PBEsol+SOC gives the TiVN (11$\bar{2}$0) surface (space group P3m1, trigonal) (5.8-Å-thick slab) a surface energy of 3.06 J m⁻².